1. cubic AgLaMg₂ in F-43m, cubic, La-site K, sublattice concentration 1/8: DFT (LDA) D(E) averaged from about 0.4 eV below to about 0.4 eV above EF 0.648 states/eV per atom